DFT results

compound  space group  system  method  remark  result  experiment
BeO  F-43m  temperature: 300  Boltzmann equation in r2SCAN  -  mean lattice thermal conductivity in r2SCAN at 300 K 459.0 W/(m K); lattice thermal conductivity in its worst direction at 300 K by the Boltzmann equation in r2SCAN 459.08 W/(m K); ratio of the best direction's lattice thermal conductivity to the worst's at 300 K by the Boltzmann equation in r2SCAN 1.00; mean width of the phonons, as a share of their frequency, at 300 K by the Boltzmann equation in r2SCAN 0.16 %; share of the lattice thermal conductivity that is tunnelling between modes at 300 K by the Boltzmann equation in r2SCAN 0.24 %  BeO (P63mc): thermal conductivity 240 W/(m K) (99.5% pure ceramic)
SmS2  C2/m  temperature: 300  Boltzmann equation in r2SCAN  -  mean lattice thermal conductivity in r2SCAN at 300 K 7.3 W/(m K); lattice thermal conductivity in its worst direction at 300 K by the Boltzmann equation in r2SCAN 6.74 W/(m K); ratio of the best direction's lattice thermal conductivity to the worst's at 300 K by the Boltzmann equation in r2SCAN 1.25; mean width of the phonons, as a share of their frequency, at 300 K by the Boltzmann equation in r2SCAN 1.12 %; share of the lattice thermal conductivity that is tunnelling between modes at 300 K by the Boltzmann equation in r2SCAN 1.27 %  -
rhombohedral ordered Al$_{2}$Ge$_{0.5}$Si$_{0.5}$As$_{2}$  R3m, no. 160  temperature: 300  Boltzmann equation in r2SCAN  -  mean lattice thermal conductivity in r2SCAN at 300 K 81.3 W/(m K); lattice thermal conductivity in its worst direction at 300 K by the Boltzmann equation in r2SCAN 70.77 W/(m K); ratio of the best direction's lattice thermal conductivity to the worst's at 300 K by the Boltzmann equation in r2SCAN 1.22; mean width of the phonons, as a share of their frequency, at 300 K by the Boltzmann equation in r2SCAN 0.24 %; share of the lattice thermal conductivity that is tunnelling between modes at 300 K by the Boltzmann equation in r2SCAN 0.26 %  -
chalcopyrite Ga$_{0.5}$Al$_{0.5}$As  -  temperature: 300  Boltzmann equation in r2SCAN  -  mean lattice thermal conductivity in r2SCAN at 300 K 39.6 W/(m K); lattice thermal conductivity in its worst direction at 300 K by the Boltzmann equation in r2SCAN 39.08 W/(m K); ratio of the best direction's lattice thermal conductivity to the worst's at 300 K by the Boltzmann equation in r2SCAN 1.02; mean width of the phonons, as a share of their frequency, at 300 K by the Boltzmann equation in r2SCAN 0.35 %; share of the lattice thermal conductivity that is tunnelling between modes at 300 K by the Boltzmann equation in r2SCAN 0.54 %  Ga0.5Al0.5As (alloy, F-43m): thermal conductivity 11 W/(m K) (alloy)
cubic SnAuLa  F-43m, no. 216  temperature: 300  Boltzmann equation in r2SCAN  -  mean lattice thermal conductivity in r2SCAN at 300 K 2.41 W/(m K); lattice thermal conductivity in its worst direction at 300 K by the Boltzmann equation in r2SCAN 2.41 W/(m K); ratio of the best direction's lattice thermal conductivity to the worst's at 300 K by the Boltzmann equation in r2SCAN 1.00; mean width of the phonons, as a share of their frequency, at 300 K by the Boltzmann equation in r2SCAN 2.40 %; share of the lattice thermal conductivity that is tunnelling between modes at 300 K by the Boltzmann equation in r2SCAN 2.00 %  -
Sr3Bi4O9  Cc  temperature: 300  Boltzmann equation in r2SCAN  -  mean lattice thermal conductivity in r2SCAN at 300 K 0.95 W/(m K); lattice thermal conductivity in its worst direction at 300 K by the Boltzmann equation in r2SCAN 0.87 W/(m K); ratio of the best direction's lattice thermal conductivity to the worst's at 300 K by the Boltzmann equation in r2SCAN 1.22; mean width of the phonons, as a share of their frequency, at 300 K by the Boltzmann equation in r2SCAN 5.22 %; share of the lattice thermal conductivity that is tunnelling between modes at 300 K by the Boltzmann equation in r2SCAN 53.14 %  -
cubic HgSi$_{3}$C$_{3}$  Pm-3n, no. 223  temperature: 300  Boltzmann equation in r2SCAN  -  mean lattice thermal conductivity in r2SCAN at 300 K 81.86 W/(m K); lattice thermal conductivity in its worst direction at 300 K by the Boltzmann equation in r2SCAN 81.86 W/(m K); ratio of the best direction's lattice thermal conductivity to the worst's at 300 K by the Boltzmann equation in r2SCAN 1.00; mean width of the phonons, as a share of their frequency, in r2SCAN at 300 K 0.3 %; share of the lattice thermal conductivity that is tunnelling between modes at 300 K by the Boltzmann equation in r2SCAN 1.00 %  -
ThRu4Sb12  Im-3  temperature: 300  Boltzmann equation in r2SCAN  -  mean lattice thermal conductivity in r2SCAN at 300 K 1.07 W/(m K); lattice thermal conductivity in its worst direction at 300 K by the Boltzmann equation in r2SCAN 1.07 W/(m K); ratio of the best direction's lattice thermal conductivity to the worst's at 300 K by the Boltzmann equation in r2SCAN 1.00; mean width of the phonons, as a share of their frequency, at 300 K by the Boltzmann equation in r2SCAN 2.20 %; share of the lattice thermal conductivity that is tunnelling between modes at 300 K by the Boltzmann equation in r2SCAN 18.00 %  -
Bi2Al4O9  Pbam  temperature: 300  Boltzmann equation in r2SCAN  -  mean lattice thermal conductivity in r2SCAN at 300 K 9.05 W/(m K); lattice thermal conductivity in its worst direction at 300 K by the Boltzmann equation in r2SCAN 8.06 W/(m K); ratio of the best direction's lattice thermal conductivity to the worst's at 300 K by the Boltzmann equation in r2SCAN 1.25; mean width of the phonons, as a share of their frequency, in r2SCAN at 300 K 1.2 %; share of the lattice thermal conductivity that is tunnelling between modes at 300 K by the Boltzmann equation in r2SCAN 5.58 %  -
rhombohedral AlScF$_{6}$  R-3, no. 148  temperature: 300  Boltzmann equation in r2SCAN  -  mean lattice thermal conductivity in r2SCAN at 300 K 5.7 W/(m K); lattice thermal conductivity in its worst direction at 300 K by the Boltzmann equation in r2SCAN 5.13 W/(m K); ratio of the best direction's lattice thermal conductivity to the worst's at 300 K by the Boltzmann equation in r2SCAN 1.34; mean width of the phonons, as a share of their frequency, at 300 K by the Boltzmann equation in r2SCAN 2.16 %; share of the lattice thermal conductivity that is tunnelling between modes at 300 K by the Boltzmann equation in r2SCAN 7.35 %  -
ZnInAl3As4Se  Cm  temperature: 300  Boltzmann equation in r2SCAN  -  mean lattice thermal conductivity in r2SCAN at 300 K 13.0 W/(m K); lattice thermal conductivity in its worst direction at 300 K by the Boltzmann equation in r2SCAN 11.02 W/(m K); ratio of the best direction's lattice thermal conductivity to the worst's at 300 K by the Boltzmann equation in r2SCAN 1.42; mean width of the phonons, as a share of their frequency, at 300 K by the Boltzmann equation in r2SCAN 0.72 %; share of the lattice thermal conductivity that is tunnelling between modes at 300 K by the Boltzmann equation in r2SCAN 0.56 %  -
orthorhombic ordered Mg$_{0.5}$Zn$_{0.5}$F$_{2}$  Cmmm, no. 65  temperature: 300  Boltzmann equation in r2SCAN  -  mean lattice thermal conductivity in r2SCAN at 300 K 10.7 W/(m K); lattice thermal conductivity in its worst direction at 300 K by the Boltzmann equation in r2SCAN 8.85 W/(m K); ratio of the best direction's lattice thermal conductivity to the worst's at 300 K by the Boltzmann equation in r2SCAN 1.62; mean width of the phonons, as a share of their frequency, at 300 K by the Boltzmann equation in r2SCAN 2.20 %; share of the lattice thermal conductivity that is tunnelling between modes at 300 K by the Boltzmann equation in r2SCAN 4.00 %  -
Cs2PbGe  I-42d  temperature: 300  Boltzmann equation in r2SCAN  -  mean lattice thermal conductivity in r2SCAN at 300 K 0.19 W/(m K); lattice thermal conductivity in its worst direction at 300 K by the Boltzmann equation in r2SCAN 0.18 W/(m K); ratio of the best direction's lattice thermal conductivity to the worst's at 300 K by the Boltzmann equation in r2SCAN 1.08; mean width of the phonons, as a share of their frequency, at 300 K by the Boltzmann equation in r2SCAN 6.82 %; share of the lattice thermal conductivity that is tunnelling between modes at 300 K by the Boltzmann equation in r2SCAN 51.03 %  -
triclinic LiNa$_{2}$P$_{7}$  P-1, no. 2  temperature: 300  Boltzmann equation in r2SCAN  -  mean lattice thermal conductivity in r2SCAN at 300 K 0.68 W/(m K); lattice thermal conductivity in its worst direction at 300 K by the Boltzmann equation in r2SCAN 0.49 W/(m K); ratio of the best direction's lattice thermal conductivity to the worst's at 300 K by the Boltzmann equation in r2SCAN 1.73; mean width of the phonons, as a share of their frequency, at 300 K by the Boltzmann equation in r2SCAN 6.00 %; share of the lattice thermal conductivity that is tunnelling between modes at 300 K by the Boltzmann equation in r2SCAN 24.00 %  -
tetragonal ordered CsSn$_{0.5}$Ge$_{0.5}$  I-4c2, no. 120  temperature: 300  Boltzmann equation in r2SCAN  -  mean lattice thermal conductivity in r2SCAN at 300 K 0.20 W/(m K); lattice thermal conductivity in its worst direction at 300 K by the Boltzmann equation in r2SCAN 0.18 W/(m K); ratio of the best direction's lattice thermal conductivity to the worst's at 300 K by the Boltzmann equation in r2SCAN 1.17; mean width of the phonons, as a share of their frequency, at 300 K by the Boltzmann equation in r2SCAN 6.67 %; share of the lattice thermal conductivity that is tunnelling between modes at 300 K by the Boltzmann equation in r2SCAN 58.57 %  -
high-pressure orthorhombic tungsten dioxide  -  temperature: 300  Boltzmann equation in r2SCAN  -  mean lattice thermal conductivity in r2SCAN at 300 K 26.3 W/(m K); lattice thermal conductivity in its worst direction at 300 K by the Boltzmann equation in r2SCAN 20.85 W/(m K); ratio of the best direction's lattice thermal conductivity to the worst's at 300 K by the Boltzmann equation in r2SCAN 1.48; mean width of the phonons, as a share of their frequency, at 300 K by the Boltzmann equation in r2SCAN 0.50 %; share of the lattice thermal conductivity that is tunnelling between modes at 300 K by the Boltzmann equation in r2SCAN 0.87 %  -
monoclinic Cd$_{3}$HgGeTe$_{6}$  Cc, no. 9  temperature: 300  Boltzmann equation in r2SCAN  -  mean lattice thermal conductivity in r2SCAN at 300 K 0.42 W/(m K); lattice thermal conductivity in its worst direction at 300 K by the Boltzmann equation in r2SCAN 0.40 W/(m K); ratio of the best direction's lattice thermal conductivity to the worst's at 300 K by the Boltzmann equation in r2SCAN 1.10; mean width of the phonons, as a share of their frequency, at 300 K by the Boltzmann equation in r2SCAN 4.74 %; share of the lattice thermal conductivity that is tunnelling between modes at 300 K by the Boltzmann equation in r2SCAN 25.55 %  -
K10Zn4Ge4Se3S14  I-4m2  temperature: 300  Boltzmann equation in r2SCAN  -  mean lattice thermal conductivity in r2SCAN at 300 K 0.38 W/(m K); lattice thermal conductivity in its worst direction at 300 K by the Boltzmann equation in r2SCAN 0.37 W/(m K); ratio of the best direction's lattice thermal conductivity to the worst's at 300 K by the Boltzmann equation in r2SCAN 1.06; mean width of the phonons, as a share of their frequency, at 300 K by the Boltzmann equation in r2SCAN 7.44 %; share of the lattice thermal conductivity that is tunnelling between modes at 300 K by the Boltzmann equation in r2SCAN 68.24 %  -
rhombohedral ScMoB$_{2}$O$_{6}$  R-3, no. 148  temperature: 300  Boltzmann equation in r2SCAN  without scattering by spins  mean lattice thermal conductivity in r2SCAN at 300 K 21.1 W/(m K); lattice thermal conductivity in its worst direction at 300 K by the Boltzmann equation in r2SCAN 17.71 W/(m K); ratio of the best direction's lattice thermal conductivity to the worst's at 300 K by the Boltzmann equation in r2SCAN 1.28  -
Be2PN3  Imm2  temperature: 300  Boltzmann equation in r2SCAN  -  mean lattice thermal conductivity in r2SCAN at 300 K 192.0 W/(m K); lattice thermal conductivity in its worst direction at 300 K by the Boltzmann equation in r2SCAN 139.35 W/(m K); ratio of the best direction's lattice thermal conductivity to the worst's at 300 K by the Boltzmann equation in r2SCAN 2.10; mean width of the phonons, as a share of their frequency, at 300 K by the Boltzmann equation in r2SCAN 0.17 %; share of the lattice thermal conductivity that is tunnelling between modes at 300 K by the Boltzmann equation in r2SCAN 0.17 %  -
orthorhombic Zn$_{2}$BeSiAsPSe$_{2}$  Pmm2, no. 25  temperature: 300  Boltzmann equation in r2SCAN  -  mean lattice thermal conductivity in r2SCAN at 300 K 20.8 W/(m K); lattice thermal conductivity in its worst direction at 300 K by the Boltzmann equation in r2SCAN 14.17 W/(m K); ratio of the best direction's lattice thermal conductivity to the worst's at 300 K by the Boltzmann equation in r2SCAN 1.75; mean width of the phonons, as a share of their frequency, at 300 K by the Boltzmann equation in r2SCAN 0.62 %; share of the lattice thermal conductivity that is tunnelling between modes at 300 K by the Boltzmann equation in r2SCAN 0.36 %  -
tetragonal Zn$_{2}$GeP$_{2}$Se  I-4m2, no. 119  temperature: 300  Boltzmann equation in r2SCAN  -  mean lattice thermal conductivity in r2SCAN at 300 K 20.8 W/(m K); lattice thermal conductivity in its worst direction at 300 K by the Boltzmann equation in r2SCAN 14.37 W/(m K); ratio of the best direction's lattice thermal conductivity to the worst's at 300 K by the Boltzmann equation in r2SCAN 1.67; mean width of the phonons, as a share of their frequency, at 300 K by the Boltzmann equation in r2SCAN 0.72 %; share of the lattice thermal conductivity that is tunnelling between modes at 300 K by the Boltzmann equation in r2SCAN 0.37 %  -
orthorhombic Be$_{2}$B$_{2}$O$_{5}$  Cmc2$_{1}$, no. 36  temperature: 300  Boltzmann equation in r2SCAN  -  mean lattice thermal conductivity in r2SCAN at 300 K 64.4 W/(m K); lattice thermal conductivity in its worst direction at 300 K by the Boltzmann equation in r2SCAN 44.22 W/(m K); ratio of the best direction's lattice thermal conductivity to the worst's at 300 K by the Boltzmann equation in r2SCAN 1.99; mean width of the phonons, as a share of their frequency, at 300 K by the Boltzmann equation in r2SCAN 0.40 %; share of the lattice thermal conductivity that is tunnelling between modes at 300 K by the Boltzmann equation in r2SCAN 1.00 %  -
MgIr2O4  Fd-3m  temperature: 300  Boltzmann equation in r2SCAN  -  mean lattice thermal conductivity in r2SCAN at 300 K 34.7 W/(m K); lattice thermal conductivity in its worst direction at 300 K by the Boltzmann equation in r2SCAN 34.74 W/(m K); ratio of the best direction's lattice thermal conductivity to the worst's at 300 K by the Boltzmann equation in r2SCAN 1.00; mean width of the phonons, as a share of their frequency, at 300 K by the Boltzmann equation in r2SCAN 0.63 %; share of the lattice thermal conductivity that is tunnelling between modes at 300 K by the Boltzmann equation in r2SCAN 0.82 %  -